Formula, Space group, System, Method, Remark, Result
O3-MoLiO2, -, -, DFT-PBEsol, -, "near-Fermi-level density of states (DOS, window half-width ≈ 0.2 eV) 0.248 states/eV per atom; Fermi-surface average of v_F 6.763 10⁵ m/s"
WGeSi, "I4mm, #107", "(1 1 0) face, 9.3 Å film", DFT-PBE, -, work function Φ 4.39 eV
RbO3Cl, "R3m, #160", "neutral vacancy on the chlorine sublattice, 35-atom cell", PBEsol+D3(BJ), -, total spin moment m_s of the cell 1 μB; highest spin magnetic moment among all atomic sites 0.379 μB
V2YLaO8, "I-4m2, #119", "(1 0 0) face, 7.3 Å film", DFT-PBE, doubtful: it includes the strain energy of another functional's geometry, surface energy per unit area 0.41 J/m^2